Calculated properties

optB88-vdW predicts that NiPdSi2 (P21/m, #11) (remark: doubtful: it includes the strain energy of another functional's geometry) has a ΔHf of -0.42 eV atom⁻¹.